LaLuO3 (space group P3m1), -0.8% uniaxial strain along [0001] by PBE (remark: without LO-TO splitting) → highest zone-center phonon 515 cm⁻¹
CaGa$_{6}$ (space group Pm$\bar{3}$m) by MACE-MPA-0 (machine-learned potential) (remark: without LO-TO splitting) → highest zone-center phonon 361 cm⁻¹
Si7C (space group Cm) by PBEsol → volume 17 Å³ per atom
In$_{2}$PAs (space group P$\bar{4}$m2), +2.25% shear strain between [001] and [100] by PBE (remark: without LO-TO splitting) → highest zone-center phonon 284 cm⁻¹
NaCuO (space group P4/mmm) by PBE+U → electron effective mass 0.47 electron masses
SnPb$_{4}$SeTe$_{4}$ (space group R3m) by revTPSS → volume 33 Å³ per atom
Li$_{4}$MoRu$_{3}$P$_{4}$ (space group Amm2) by MACE-MPA-0 (machine-learned potential) → formation energy -0.6 eV per atom
TlSrLaWO$_{6}$ (space group F$\bar{4}$3m) by PET-OMat-S (machine-learned potential) (remark: without LO-TO splitting) → highest zone-center phonon 824 cm⁻¹